HSE12+SOC predicts that OsAl2B2 (osmium aluminum boride) [P4/mbm, #127] has an electronic density of states near the Fermi level (within about 0.4 eV) of 0.128 states/eV per atom.
r²SCAN predicts that the point defect Mo_Fe in B2 FeSi (1 in 16) has an electronic density of states near the Fermi level (within about 0.4 eV) of 0.241 states/eV per atom.
LDA gives NaH2I [P2_1/m, #11] a mean atomic volume of 21.1 Å^3/atom.
GGA-PBEsol gives ordered Cs0.25Rb0.75AuO [Imm2, #44] a bulk modulus of 28 GPa.
r2SCAN+SOC predicts that a (110)-oriented intermetallic LaYRhCu surface [F-43m, #216] (7.4 Å film) (remark: doubtful) has an electronic density of states near the Fermi level (within about 0.2 eV) of 0.784 states/eV per atom.
GAM predicts that ordered LaTe0.25Se0.5S1.25 [P1, #1] has a ΔE_f of -1.41 eV atom⁻¹.
r²SCAN gives a neutral In vacancy in In4GaP5 [I-4] (30-atom cell, from the pure elements) an E_f of 4.70 eV.
r2SCAN+D3(BJ) gives the point defect W_V (next to 6 S) in VMoS3Se [P3m1, #156] (1 in 6) an electronic density of states near the Fermi level (within about 0.4 eV) of 0.163 states/eV per atom, an electron spin polarization in an energy window around E_F of -36.42 % and a highest spin magnetic moment among all atomic sites of 1.074 μ_B.
HSE06 gives the point defect Ni_Ti in intermetallic TiAu4 [C2/m, #12] (1 in 6) a substitution energy E_sub of 1.87 eV.
GGA-PBEsol gives a neutral Fe vacancy in LuFe4Cu3O12 [Im-3] (40-atom cell) an electronic density of states near the Fermi level (within about 0.4 eV) of 0.511 states/eV per atom, an electron spin polarization in an energy window around E_F of -36.52 %, a M_tot per cell of 11.75 μ_B and a highest spin magnetic moment among all atomic sites of 1.540 μ_B.
GFN1-xTB (tight binding) predicts that Ag2ZnBr4 (silver zinc bromide) [P-42m, #111] has a bulk modulus of 14 GPa.
r2SCAN+SOC gives Mg2Au3Ag4 [C2/m] an electronic density of states near the Fermi level (within about 0.4 eV) of 0.264 states/eV per atom.